First-principles data

DD-PBE0 on HSE06 geometries gives the (Sc<sub>Ga</sub> + Fe<sub>Ga</sub>) complex in hexagonal gallium nitride (charge +1, spin 2, about C1 symmetry, nucleus: Fe with 4 N at 1.87 to 1.94 Å, part of the defect and with the most spin) an atomic spin population (Voronoi partitioning) of 3.607 electrons. DD-r2SCAN gives the Nb<sub>Al</sub> defect in alpha-alumina (spin-polarized, total moment 0 μB at charge state +2 and 1 μB at charge state +1) (remark: such barriers missed their lab check, and real ones can be far lower) a ΔE<sub>b</sub> for hole capture, q = +1 (classical, from potential energy curves along the configuration coordinate) of 2.21 eV and a hole capture barrier from Marcus theory (initial charge state +1) of 1.84 eV. DD-PBE0 on HSE06 geometries predicts that the Pd<sub>Ge</sub> defect in rutile germanium dioxide [P4<sub>2</sub>/mnm, #136] (charge -1, spin 1/2, about C2h symmetry, nucleus: O with 3 Ge at 1.84 to 1.90 Å, 4.4 Å from the atom with the most spin, mean of 2 alike) has a ¹⁷O isotropic hyperfine coupling constant of -19.1 MHz, an anisotropic part b of the ¹⁷O hyperfine interaction (A∥ = a<sub>iso</sub> + 2b) of -1.88 MHz, a ¹⁷O quadrupole coupling constant of 7.56 MHz and an atomic spin population (Voronoi partitioning) of 0.011 electrons. r2SCAN ΔSCF on r2SCAN+rVV10 geometries gives a C atom (in C5H13O2Si; bonded to 2 H, C and Si) of reacted Si(nPr)(OMe)3 (split into C5H13O2Si (on W) and CH3O (on W)) on clean W(110) (surface coverage 0.67 nm⁻²) (remark: not checked against measurements; other products may be lower) a core-level C 1s binding-energy shift (relative to C bonded to 2 H, C and Si in gaseous Si(nPr)(OMe)3, after adding the adsorbate-free surface's work function) of -0.64 eV, an initial-state part of the C 1s shift (relative to C bonded to 2 H, C and Si in gaseous Si(nPr)(OMe)3, after adding the adsorbate-free surface's work function) of 1.32 eV and a final-state (screening) part of the C 1s shift (relative to C bonded to 2 H, C and Si in gaseous Si(nPr)(OMe)3, after adding the adsorbate-free surface's work function) of -1.96 eV. HSE06 predicts that nitrogen incorporated in place of oxygen in an amorphous Ga-Zn-O network (Ga-to-Zn ratio of 5 to 1) (O site, first coordination shell in the undefected structure: 3 Ga at 1.84, 1.86, 2.01 Å) (remark: a learned potential made the glass; not checked against measurements, and a related check on crystals missed; one site in one model; may include the glass's own relaxation; includes a lasting rearrangement of the glass) has a (1+/1−) defect level above the top of the valence band of 1.99 eV. r²SCAN gives a Zn atom (with a share of the trapped electrons; neighbours O at 1.99, 2.03 and 2.13 Å; nearest metal Ga at 2.47 Å; 2.48 Å from the defect) at interstitial H (charge -1; as a hydroxyl; nearest metals Zn at 2.4 Å, Ga at 2.4 Å, Zn at 2.5 Å, Zn at 2.7 Å and Zn at 2.7 Å) in amorphous oxide of Ga and Zn in the atomic ratio 1:5 (remark: not checked against measurements; a learned potential made the glass; metals trap two of the electrons, and in HSE06 such forms are almost never as stable as charge +1; includes a lasting rearrangement of the glass; without the cell's charged background, about 0.2 eV higher per unit of positive charge; with the core hole its sign may differ) a Zn 1s binding energy shift in the initial-state approximation, relative to the Zn mean in the pristine film of 0.68 eV and an initial-state ΔBE(Zn 1s) vs. the same atom without the defect of 0.95 eV. one-shot HSE06 on r2SCAN+rVV10 orbitals and geometries gives a free-standing (110) film of 8 cation layers cut from monoclinic (P21/c) Hf0.5Zr0.5O2 (Hf and Zr in alternate planes, with 3 × (O added as a peroxide) on each face per 38 Å² cell) (remark: this method missed its lab check; the k-mesh can miss a band edge) a bulk-referenced ionization potential on the side with the higher vacuum level of 9.16 eV and an ionisation potential from the bulk valence band maximum at the lower-vacuum-level face of 8.66 eV. HSE06//r2SCAN+rVV10 predicts that the reaction O(g) → O(surface) on H-terminated Ge(100)-(2×1) (one H on each dimer atom) after adsorption of 18.8 O per nm² (surface unit cell of 1.28 nm²) (remark: r2SCAN+rVV10 missed its lab check on metals; a rebuilt layer, which a real surface needn't reach) has a coverage-averaged reaction energy, 0 → this coverage of -5.29 eV. r2SCAN on r2SCAN+rVV10 geometries gives a free-standing ZrO<sub>2</sub> slab (parent phase: polar orthorhombic Pca21, orientation: (011), cation layers: 8) (polar along c, both faces bare) (remark: not checked against measurements; it may have no barrier to the lower form; only metastable) a vacuum-level shift on going from the negatively to the positively polarised face of -1.73 eV. binary-encounter-Bethe (BEB) theory on G0W0 levels//ωB97X-D3(BJ) gives gaseous Ti(OMe)2 (name: dimethoxotitanium) (remark: not checked against measurements) a Maxwellian EII rate coefficient at kT_e = 2 eV of 8.4e-16 m³/s, a Maxwellian EII rate coefficient at kT_e = 3 eV of 4.6e-15 m³/s, a Maxwellian EII rate coefficient at kT_e = 5 eV of 2.4e-14 m³/s and a Maxwellian EII rate coefficient at kT_e = 10 eV of 1.1e-13 m³/s. r²SCAN gives diffusion of B within the plane of the Σ3 (111)/[1-10] symmetric tilt GB of FCC Rh (remark: this method missed its lab check) a ΔE<sub>seg</sub> (reference: most stable solute site in bulk Rh, negative = segregation favored) of 0.01 eV. PBEsol ΔSCF on r2SCAN+rVV10 geometries predicts that a C atom (bonded to 3 H and N, and to Hf of the surface) of intact adsorbed ZrCp(NMe2)3 on pristine monoclinic HfO<sub>2</sub>(-111) (surface coverage 0.76 nm⁻²) (remark: not checked against measurements) has a shift in C 1s binding energy from that of C bonded to 3 H and N in tris(dimethylamido)cyclopentadienylzirconium vapour of 0.07 eV.